DFT results

isolated Cu adatom on 1 ML pseudomorphic Co/Cu(111)
functional: transition-state theory on r2SCAN+rVV10 with PBEsol's prefactor
remark: not checked against measurements; the added element's arrangement is assumed; only a scale, as the barrier is under 3 kT
single-path hopping rate in the most favourable direction at 25 °C: 3.7e+11 s⁻¹
single-path hopping rate in the most favourable direction at 100 °C: 5.2e+11 s⁻¹
single-path hopping rate in the most favourable direction at 250 °C: 7.6e+11 s⁻¹
single-path hopping rate in the most favourable direction at 400 °C: 9.5e+11 s⁻¹

isolated Ru adatom on Mo(110) with 25% Mn in the top layer
functional: transition-state theory on RPBE with PBEsol's prefactor
remark: not checked against measurements; the added element's arrangement is assumed
single-path hopping rate in the most favourable direction at 25 °C: 22 s⁻¹
single-path hopping rate in the most favourable direction at 100 °C: 3600 s⁻¹
single-path hopping rate in the most favourable direction at 250 °C: 1.2e+06 s⁻¹
single-path hopping rate in the most favourable direction at 400 °C: 2.9e+07 s⁻¹

single Cu adatom on a coherently strained Al bilayer on a substrate of Ru(0001)
functional: transition-state theory on PBEsol with r2SCAN+rVV10's prefactor
remark: not checked against measurements; the adatom is metastable, as it's lower once it enters or rearranges the surface; the added element's arrangement is assumed; only a scale, as the barrier is under 3 kT
single-path hopping rate in the most favourable direction at 25 °C: 2.6e+12 s⁻¹
single-path hopping rate in the most favourable direction at 100 °C: 2.6e+12 s⁻¹
single-path hopping rate in the most favourable direction at 250 °C: 2.6e+12 s⁻¹
single-path hopping rate in the most favourable direction at 400 °C: 2.6e+12 s⁻¹

single Mo adatom on Pd(1 ML, pseudomorphic)/W(110)
functional: transition-state theory on RPBE with r2SCAN+rVV10's prefactor
remark: not checked against measurements; functionals disagree on its spin; the added element's arrangement is assumed
single-path hopping rate in the most favourable direction at 25 °C: 1.2e+08 s⁻¹
single-path hopping rate in the most favourable direction at 100 °C: 8.6e+08 s⁻¹
single-path hopping rate in the most favourable direction at 250 °C: 7.8e+09 s⁻¹
single-path hopping rate in the most favourable direction at 400 °C: 2.6e+10 s⁻¹

isolated Bi adatom on Co(0001)
functional: transition-state theory on r2SCAN+rVV10 with RPBE's prefactor
remark: this method missed its lab check on barriers; the program warned about an electronic state; only a scale, as the barrier is under 3 kT
single-path hopping rate in the most favourable direction at 25 °C: 8e+10 s⁻¹
single-path hopping rate in the most favourable direction at 100 °C: 1.2e+11 s⁻¹
single-path hopping rate in the most favourable direction at 250 °C: 2.1e+11 s⁻¹
single-path hopping rate in the most favourable direction at 400 °C: 2.7e+11 s⁻¹